Simulation summary

With r2SCAN meta-GGA, we obtain for Hf3TaFe4 (space group P4/mmm) a total magnetic moment per atom of 0.15 μB/atom. With r2SCAN meta-GGA, we obtain for the Co2Ge2Pd(101) surface (space group P4/mbm, tetragonal) (8.8 Å film) (remark: doubtful) a total magnetic moment per atom of 0.18 μB/atom. Calculations on the Co2Fe5Mn(010) surface (space group Cmm2, orthorhombic) (5.9 Å film) with r2SCAN meta-GGA (remark: doubtful: the cell isn't fully relaxed) yield a total magnetic moment per atom of 2.37 μB/atom. With PBEsol+SOC, we obtain for MnSn (space group P6/mmm, hexagonal) a total magnetic moment per atom of 1.12 μB/atom. With r2SCAN meta-GGA, we obtain for the CoPt2Rh6(100) surface (space group C2/m, monoclinic) (5.4 Å film) a total magnetic moment per atom of 1.05 μB/atom. Calculations on copper molybdate (CuMoO4) (space group Cmcm, orthorhombic) with HISS yield a total magnetic moment per atom of 0.17 μB/atom. With HSE06 hybrid DFT, we obtain for AgAsCuO4 (space group I-4, tetragonal) (remark: doubtful: it relaxed to a cell whose proportions differ from the given one's by over 8%) a total magnetic moment per atom of 0.14 μB/atom. With DFT-LDA, we obtain for a film with its surfaces parallel to the (111) planes of CoPt3 (about 11 Å thick, with Zn for the outermost Co) a total magnetic moment per atom of 0.39 μB/atom. With GGA-PBEsol, we obtain for the Fe2GeHf(110) surface (space group Fm-3m, cubic) (12.5 Å film) (remark: doubtful) a total magnetic moment per atom of 0.08 μB/atom. Calculations on an atomically thin sheet of gadolinium tritelluride (GdTe3) (space group Cmcm, orthorhombic) (2 layers) with rVV10 yield a total magnetic moment per atom of 1.75 μB/atom. Calculations on the CoCuPt2(11-20) surface (space group R3m, rhombohedral) (8.0 Å film) with GGA-PBEsol yield a total magnetic moment per atom of 0.61 μB/atom. Calculations on hexagonal FeGeNi with GGA-PBEsol (remark: not the ground state) yield a total magnetic moment per atom of 0.72 μB/atom. Calculations on Ge3NiTi4 (space group I4/mcm, tetragonal) with HSE06 hybrid DFT yield a total magnetic moment per atom of 0.46 μB/atom. With r2SCAN meta-GGA, we obtain for the MgNNi(110) surface (space group P4/mmm, tetragonal) (6.6 Å film) (remark: doubtful) a total magnetic moment per atom of 0.23 μB/atom. Calculations on the Fe5O8(110) surface (space group C2/m, monoclinic) (4.8 Å film) with GGA-PBEsol yield a total magnetic moment per atom of 1.16 μB/atom. With HSE06 hybrid DFT, we obtain for CaCr2O6 (space group C2/m, monoclinic) a total magnetic moment per atom of 0.22 μB/atom.